Calculated properties

the AbBcA BaCcB to AbBcA CbAaC sliding transition in a bilayer of α-In$_2$Se$_3$-type Ga$_2$Te$_3$ with the fourfold sides outward (site order: bottom to top, uppercase = anion) was studied in r²SCAN+rVV10 (remark: not checked against measurements; a layer's own planes slip at some shifts, so it may keep its form only by symmetry), where its unit-cell parameter frozen at the single-layer value equals 4.093 Å, its shift in the vacuum electrostatic potential step, Δ(V$_{above}$ − V$_{below}$) equals -143.4 mV, its reversible 2D polarisation P$_⊥$ (half the absolute change in perpendicular dipole moment per unit area) equals 0.635 pC/m and its interlayer binding energy equals 17.79 meV/Å².

C-doped InSb (F-43m, 9.0×10²⁰ cm⁻³, 6.25% of Sb sites substituted) (neutral dopants in a periodic supercell, lattice constants fixed at the undoped r2SCAN+rVV10 values, without SOC) was studied in DFT (r2SCAN) (remark: not checked against measurements; the doped cell's gap is inverted), where its root-mean-square matrix element for hole scattering by dopants, multiplied by the cell volume, at wavevector transfer 0.68 Å⁻¹ and 0.27 eV from the band edge equals 90 eV Å³.

Within binary-encounter-Bethe (BEB) theory on G0W0 levels//ωB97X-D3(BJ), gaseous HfCl(NMe2)2 (name: chlorobis(dimethylamido)hafnium) (remark: not checked against measurements) is found to have an electron-impact TICS at 8 eV of 0.453 Å², an electron-impact TICS at 10 eV of 1.29 Å², an electron-impact TICS at 12 eV of 2.52 Å², an electron-impact TICS at 15 eV of 5.46 Å², an electron-impact TICS at 20 eV of 11.2 Å² and an electron-impact TICS at 30 eV of 19.0 Å².

Within DFT (PBEsol), a single V adatom on Cu(100) (remark: the same calculation in r2SCAN+rVV10 missed its lab check on metal adatoms) is found to have an adatom adsorption energy, E$_{ads}$ = E(slab+atom) − E(slab) − E(atom) of -3.531 eV.

Within r²SCAN+rVV10, a surface Zn atom (bonded to 2 F and 2 O, and to Br of the adsorbate; 2.6 Å below the adsorbate-free surface's top heavy atom) beside reacted HBr (split into Br (on Zn) and H (on O)) on wurtzite ZnO(10$\bar{1}$0) bearing 11.9 F per nm² after fluorination (adsorption density 0.75 nm⁻²) (remark: the surface is metastable, as it has a lower form; other products may be lower) is found to have a smallest bond length d(Zn–F) of 1.96 Å, a longest Zn-F bond distance of 1.99 Å, a smallest bond length d(Zn–O) of 1.97 Å, a longest Zn-O bond distance of 2.02 Å and a Zn(surface)-Br(adsorbate) bond distance of 2.67 Å.

A C atom (in C6H18N3Si; bonded to 3 H and N; C-N 1.45 Å) of reacted SiH(NMe2)3 (split into C6H18N3Si (on Pt) and H (on Pt)) on bare Pt(111) slab (adsorption density 0.94 nm⁻²) was studied in RPBE ΔSCF on r²SCAN+rVV10 geometries (remark: its lab check passed, but had no case like this; other products may be lower; the hole is probably overscreened in this small cell), where its BE(C 1s) relative to the Fermi edge with single-line experimental calibration equals 285.41 eV.

bond scission in HfF$_3$* yielding HfF$_2$* + F* on Si-terminated HfSi(210) (axes chosen so that b < c < a) was studied in optB88-vdW//rev-vdW-DF2 (remark: the same calculation in rev-vdW-DF2 missed its lab check), where its forward activation barrier from the adsorbed reactant equals 1.14 eV.

Within rev-vdW-DF2, CH$_3$CH$_2$CH$_2$* dissociation to CH$_3$CHCH$_2$* + H* at the (100) surface of iridium (remark: this method missed its lab check) is found to have a forward activation barrier from the adsorbed reactant of 0.21 eV.